Simulation summary

PBEsol+DMFT run on FeCuPt₃Pd₄ (Fmm2) finished: largest lasting moment of a d shell in the paramagnet = 2.951 μB, largest instantaneous moment of a d shell = 3.083 μB
r2SCAN run on CoNi₂Au₃Sn₆ (C2/m), Ni-site Pd, 25% Pd substitution finished: density of states within about 0.4 eV of the Fermi level = 0.462 states/eV per atom
rVV10 run on MgYPt₂ (P4/mmm), (110) surface plane, d_slab = 9.8 Å finished: work function = 3.92 eV
r2SCAN run on Sc4RhInGa2 (R-3m), (10-10) surface, 6.8 Å film finished: mean distance to the nearest neighbour = 2.733 Å, distance between the film's outermost nuclei = 5.778 Å, shortest distance between two atoms = 2.508 Å
PBEsol run on Hf₂PdNi₃Al₂ (P3m1), (112̄0) surface plane, d_slab = 6.1 Å finished: surface energy = 2.21 J/m²
PBEsol run on CaLa₉Y₂ (P4/mmm), neutral native Y interstitial, 24-atom simulation cell finished: density of states within about 0.4 eV of the Fermi level = 1.309 states/eV per atom
vdW-DF-cx run on Ge₂C (I4₁/amd) finished: density of states within about 0.4 eV of the Fermi level = 0.131 states/eV per atom
r²SCAN+SOC run on AgCu3Zn4 (P4/mmm), neutral Zn-on-Cu antisite (site 3 of 3), 32-atom cell finished: density of states within about 0.4 eV of the Fermi level = 0.243 states/eV per atom
HSE06 run on FePtCu2 (I-4m2) finished: density of states within about 0.2 eV of the Fermi level = 0.208 states/eV per atom, spin polarisation near the Fermi level = -5.16 %, largest spin moment on one atom = 3.486 μB
HSE06 run on La₆AlSb₂ (P6̄2m), (101̄0) surface plane, d_slab = 22.0 Å finished: calculated band gap = 0.00 eV
HSE06 run on zinc tetracyanoborate, neutral C monovacancy (site 1 of 2) in a sheet, 19-atom simulation cell finished: height between the outermost atoms = 8.757 Å, mean outward shift of the defect site's first shell of neighbours = -1.137 Å, largest shift of a host atom = 1.137 Å
r2SCAN run on WPd₂ (Immm), (100) surface plane, d_slab = 5.5 Å finished: mean distance to the nearest neighbour = 2.545 Å, distance between the film's outermost nuclei = 4.180 Å, shortest distance between two atoms = 2.448 Å
r2SCAN run on VTaNbC₃ (I4mm), (110) surface plane, d_slab = 8.7 Å finished: surface energy = 1.49 J/m²
MACE-MPA-0 (machine-learned potential) run on TiVRuSn (F4̄3m) finished: volume = 15.9 Å³ per atom
PBEsol+DMFT run on Fe₄CoGa (P4/mmm) finished: largest lasting moment of a d shell in the paramagnet = 2.344 μB, largest instantaneous moment of a d shell = 2.646 μB
mBEEF run on La₂CoPdC (P4/mmm) finished: density of states within about 0.4 eV of the Fermi level = 0.485 states/eV per atom
optB88-vdW run on TaW₃Se₆Te₂ (Pmm2) (remark: doubtful: it includes the strain energy of another functional's geometry) finished: formation energy = -0.44 eV per atom
rigid-ion Morse (force field) run on Zn₂Sn₂SiGeO₁₀ (C2) finished: volume = 12.7 Å³ per atom
r2SCAN run on Hf₄SiC₂ (P2₁/m), neutral Hf monovacancy (16-fold site), 28-atom simulation cell finished: density of states within about 0.4 eV of the Fermi level = 0.414 states/eV per atom
vdW-DF-cx run on ordered Mg₀.₅Zn₀.₅Hf₂ (P4/mmm), (101) surface plane, d_slab = 12.2 Å finished: work function = 2.98 eV
PET-OMat-S (machine-learned potential) run on Fe₂Ni₇ (P3̄1m) finished: lowest optical phonon at the zone centre (negative if imaginary) = 122.2 cm⁻¹
PBEsol run on SrSiO3 (Pm-3m), Ag substituting for Sr, 1 in 8 finished: calculated widest gap near the Fermi level = 2.953 eV, calculated gap between filled and empty levels = 0.000 eV
MACE-MPA-0 (machine-learned potential) run on Ga₄GeSb₂Te (I4̄2m) (remark: without LO-TO splitting) finished: highest zone-center phonon frequency = 247 cm⁻¹
r2SCAN run on Zr6ZnSb2 (P-62m) finished: density of states within about 0.2 eV of the Fermi level = 0.542 states/eV per atom